Formula & Symmetry & Case & Method & Density of states within about 0.4 eV of the Fermi level [states/eV per atom] & Energy relative to the unstrained cell [meV/atom] & Mean in-plane stress, positive in tension [GPa] \\
\hline
TiWS$_2$Se$_2$ & P$\bar{3}$m1 & (0001) in-plane biaxial strain of +0.5% & r2SCAN+D3(BJ) & 0.255 & 0.727 & 1.157 \\